CuZnS2 in I-42d; r²SCAN; reflectance difference between polarizations at 555 nm: 2 points
Sc17CO6N10 in C2/m; r²SCAN; reflectance difference between polarizations at 555 nm: 4 points